Computed values

Crystal; Symmetry; System; Method; Remark; Result
Ge₂In₂S₅; P3̄m1; -; LDA (VWN); -; computed lowest direct band-gap energy E_dir 0.682 eV
scandium aluminum gallium nitride (ScAl₂Ga₂N₅); Imm2; -; PBEsol; -; "directional harmonic mean hole mass ⟨1/m_h*⟩⁻¹ 0.862 m0; Hill-averaged shear modulus G_H 77.84 GPa; polycrystalline Young's modulus (Hill) 204.4 GPa; Poisson's ratio (Voigt–Reuss–Hill average) 0.313; polycrystalline longitudinal elastic wave velocity v_l 8.031 km s⁻¹"
titanium hafnium niobium oxide (TiHf₂NbO₈); Cm; ε_[001] = -2.4%, uniaxial; PBEsol; -; V/N 13 Å³/atom
iron titanium silicide (Fe₄TiSi₃); P4/mmm; under biaxial strain of -2% in the (001) plane; AM05; -; computed band gap 0.0 eV
6R-TaS₂; R3m; under biaxial strain of -3% in the (0001) plane; rev-vdW-DF2; -; "density of states N(E) averaged over approximately E_F ± 0.2 eV 0.547 states/eV per atom; elastic strain energy 28.12 meV/atom; average of the two in-plane principal stresses (tension taken as positive) -7.999 GPa"
Y4Co4InGa; C2; spins ferromagnetic; HISS; -; computed band gap 0.0 eV
intermetallic ZrIrGa₅; P4/mmm; -; mBEEF; -; V/N 17 Å³/atom
Zr₂Ti₄GeAs₂; Amm2; under biaxial strain of +1% in the (001) plane; r2SCAN; -; "maximum distance from Ge to its first-shell neighbors 3.041 Å; (001) out-of-plane strain -0.810 %"
In2Ga2STe5; Cm; +1.5% biaxial strain in the (100) plane; LDA; -; computed band gap 0.0 eV
PInO₃; Pnma; -; r2SCAN; -; V/N 12 Å³/atom
CaCuAsF; P4/nmm; ε_[100] = +0.5%, uniaxial; MS1; -; density of states N(E) averaged over approximately E_F ± 0.2 eV 0.316 states/eV per atom
Sn₂Cd₂SeTe₃; Cmmm; -; PET-OMAD-S (machine-learned potential); -; ΔE_f -0.3 eV/atom
calcium bismuth oxide (CaBi₂O₆); P3̄1m; -; WC; -; incompressibility 81 GPa
barium manganese nitride (Ba₂MnN₃); P1̄; -; PET-OMat-S (machine-learned potential); without LO-TO splitting; top zone-centre optical mode 746 cm⁻¹
magnesium cadmium sulfide (MgCd₆S₇); R3m; under biaxial strain of -0.75% in the (0001) plane; PBEsol; -; V/N 24 Å³/atom
La2Pt8NiPd; P-6m2; -; MACE-MPA-0 (machine-learned potential); -; V/N 19 Å³/atom